Simulation summary

According to DFT (r2SCAN), a dilute substitutional tantalum impurity at the titanium site in rocksalt TiN [Fm3̄m] (remark: with a chemical potential of -2.86 eV for the replaced atom) has a solution enthalpy referenced to the pure solute element of -1.21 eV.

According to DFT (r2SCAN), a dilute Sn solute in TiRe [Pm-3m] (remark: it replaces Re; with a chemical potential of -0.52 eV for the replaced atom) has a solution enthalpy referenced to the pure solute element of -0.66 eV.

According to DFT (r2SCAN), a dilute Si solute in Hf2TiN2 [C2/m] (remark: it replaces N; with a chemical potential of -3.84 eV for the replaced atom) has a solution enthalpy referenced to the pure solute element of 1.83 eV.

According to DFT (r2SCAN), a dilute solid solution of tin in cubic Re₃As₇ [Im3̄m] (remark: it replaces As; with a chemical potential of 0.0 eV for the replaced atom) has a solution enthalpy referenced to the pure solute element of -0.19 eV.

According to r2SCAN+rVV10, a dilute Co solute in CaAuBi [F-43m] (remark: it replaces Au; with a chemical potential of -0.51 eV for the replaced atom) has a solution enthalpy referenced to the pure solute element of 1.19 eV.

According to DFT (r2SCAN), a dilute solid solution of silicon in B2 CoGa [Pm3̄m] (remark: it replaces Ga; with a chemical potential of -0.38 eV for the replaced atom) has a solution enthalpy referenced to the pure solute element of -0.91 eV.

According to DFT (r2SCAN), a dilute S solute in NbAs [I41md] (remark: it replaces As; with a chemical potential of -1.25 eV for the replaced atom) has a solution enthalpy referenced to the pure solute element of -1.88 eV.

At the DFT (r2SCAN) level, a dilute Ga solute in NiSi [Pmmn] (remark: it replaces Si; with a chemical potential of -0.16 eV for the replaced atom) shows a solution enthalpy referenced to the pure solute element of -0.09 eV.

According to DFT (r2SCAN), a dilute solid solution of silicon in orthorhombic Er₂Ni₂Al [Immm] (remark: it replaces Al; with a chemical potential of -1.07 eV for the replaced atom) has a solution enthalpy referenced to the pure solute element of -1.62 eV.

According to DFT (r2SCAN), a dilute Cu solute in VNiP [Pnma] (remark: it replaces V; with a chemical potential of -1.41 eV for the replaced atom) has a solution enthalpy referenced to the pure solute element of 0.26 eV.

According to DFT (r2SCAN), a dilute solid solution of ruthenium in cubic Mn [I4̄3m] (remark: it replaces Mn) has a solution enthalpy referenced to the pure solute element of -0.93 eV, a solute-induced volume change of 0.6 Å³ per solute atom and a solute magnetic moment of 0.1 Bohr magnetons.

At the DFT (r2SCAN) level, a dilute solid solution of bismuth in tetragonal LaFe₉Si₄ [I4/mcm] (remark: it replaces Si; with a chemical potential of -0.76 eV for the replaced atom) shows a solution enthalpy referenced to the pure solute element of 1.62 eV.